First-principles data

Compound & Functional & Remark & Result \\
\hline
ZrSeS/WS$_{2}$ bilayer & HSE06 with r²SCAN's spin-orbit shift & - & calculated band gap E$_{g}$ of WS$_{2}$ 2.04 eV; calculated band gap E$_{g}$ of ZrSeS 1.38 eV \\
SiH/PtO$_{2}$ bilayer & HSE06 with r²SCAN's spin-orbit shift & unreliable, as it has next to no gap & calculated band gap E$_{g}$ of PtO$_{2}$ 3.43 eV; calculated band gap E$_{g}$ of SiH 2.91 eV \\